With optB88-vdW, we obtain for Tl (P63/mmc) a B0 of 30 GPa. In the lab, it shows a bulk modulus of 35.9 GPa (hcp).